r²SCAN+U predicts that CsFeCr2O8 [No. 147] has a Curie Weiss temperature of -22 K.

DFT (r2SCAN) predicts that Sc5Ir4Au [No. 123] has a states at the Fermi level of 0.28 per eV per atom.

DFT (r2SCAN) predicts that MgRhAl5 [No. 123] has a volume of 16.8 Å³/atom.

r²SCAN+U gives MgFeGe2O6 [No. 15] a Neel temperature of 22 K, a mean field temperature of 43 K, a Curie Weiss temperature of 27 K, a magnon bandwidth of 9.9 meV, a fastest magnon speed of 0.97 km/s and a slowest magnon speed of 0.65 km/s.

DFT (r2SCAN) gives SrFeOSe [No. 62] a hole mass (along b) of 5.1 m_e and a hole mass (along c) of 24 m_e.

r²SCAN+rVV10 shifted to the HSE06 gap predicts that LiBiI4 [No. 10] has a computed onset above band gap of 0.34 eV, an onset of direct absorption at 10 per μm of 3.12 eV, a direct absorption at 589 nm of 0.00 per μm and an efficiency of an ideal solar cell 0.5 μm thick by direct absorption of 6.8 %.

r²SCAN+rVV10 predicts that YSc3Te6 [No. 11] has a computed least direct gap of 0.35 eV and a computed band gap with spin-orbit coupling of 0.19 eV.

DFT (r2SCAN) predicts that Sc3Ni2CuAl3 [No. 189] has a shear modulus of 56.9 GPa, a Young's modulus of 146 GPa, a Poisson ratio of 0.29, a density of 4.59 g/cm³, a hydrostatic bulk modulus of 113 GPa and a universal anisotropy index of 1.5.

DFT (r2SCAN) predicts that CaNi2Ga2B [P4/mmm] has a states at the Fermi level of 0.34 per eV per atom.

r²SCAN + spin-orbit coupling predicts that Bi2AuNpO8 [No. 2] has a valence spin splitting of 0.00 meV, a valence spin splitting coefficient α of 0.00 eV Å, a conduction spin splitting of 0.00 meV and a conduction spin splitting coefficient α of 0.00 eV Å.

DFT (r2SCAN) gives TiPd3Be2 [No. 123] a width of hyperbolic range of 0.00 eV and a mean interband ε2 from 800 to 2500 nm of 35.

DFT (r2SCAN) predicts that Ta4W3Pd [Pmmm] has a bulk modulus of 248 GPa.